α-cristobalite SiO2(101) with 4.9 single silanols per nm², band of the symmetric Ga-O stretch of OH bonded to Ga (mixed with the Ga-O stretch of O bonded to Ga and Si; one mode per cell) at the reacting site before the step Ga-O-H* + HfCl4 → Ga-O-HfCl3* + HCl (earlier: GaMe3 binds at O-H and loses Me as CH4, then H2O replaces the grafted group's Me with OH, releasing CH4 (twice)), 1.6 nm² cell / rev-vdW-DF2 / avg. bond length (stretching bonds): 1.824 angstrom